r²SCAN predicts that Nb5Ru (P4/mmm) has a mass density of 9.101 g/cm3, an average nearest-neighbor distance of 2.804 Å, an a-axis length of 3.239 Å, a c lattice constant of 9.835 Å and a mean first-shell distance at the Nb site of 2.921 Å.
r²SCAN gives As4Ga3In2Sb (Cm) a mass density of 5.471 g/cm3, an average nearest-neighbor distance of 2.511 Å, an a-axis length of 13.84 Å, a b lattice parameter of 4.195 Å, a c lattice constant of 10.29 Å and an angle β between the conventional lattice vectors a and c of 119.0 °.
r²SCAN gives Ca2GeMg2Sn (Imma) a mass density of 3.461 g/cm3, an average nearest-neighbor distance of 2.951 Å, an a-axis length of 6.377 Å, a b lattice parameter of 6.408 Å, a c lattice constant of 15.03 Å and an average bond length from Sn to its 9 closest atoms of 3.115 Å.
As measured, MgGeN2 (Pna21) has a density of 4.41 g/cm³ (X-ray density, X-ray powder diffraction). r²SCAN gives magnesium germanium nitride (I-42d) a mass density of 4.425 g/cm3, an average nearest-neighbor distance of 1.923 Å, an a-axis length of 4.676 Å, a c lattice constant of 8.577 Å and an average bond length from N to its 4 closest atoms of 1.976 Å.
r²SCAN gives FMgSe (C2/m) a mass density of 3.501 g/cm3, an average nearest-neighbor distance of 2.122 Å, an a-axis length of 10.47 Å, a b lattice parameter of 3.579 Å, a c lattice constant of 6.356 Å and an angle β between the conventional lattice vectors a and c of 103.0 °.
r²SCAN predicts that ordered Si0.5Ge0.5 (P63mc) has a mass density of 3.927 g/cm3, an average nearest-neighbor distance of 2.397 Å, an a-axis length of 3.912 Å, a c lattice constant of 12.85 Å and a mean distance d_avg of the 4 nearest atoms from the Ge site of 2.400 Å.
r²SCAN predicts that YZr2Ni2 (I4/mmm) has a mass density of 6.457 g/cm3, an average nearest-neighbor distance of 2.638 Å, an a-axis length of 4.468 Å, a c lattice constant of 10.02 Å and a mean distance d_avg of the 4 nearest atoms from the Zr site of 2.611 Å.
r²SCAN+rVV10 gives Ge2SSe2Sn2Te (Pm) a mass density of 5.505 g/cm3, an average nearest-neighbor distance of 2.602 Å, an a-axis length of 4.688 Å, a b lattice parameter of 3.987 Å, a c lattice constant of 11.30 Å and an angle β between the conventional lattice vectors a and c of 90.35 °.